DFT results

Crystal & Symmetry & Method & Volume [Å³/atom] \\
\hline
Ba2AuP3 & P21/c & r2SCAN+rVV10 & 25.6 \\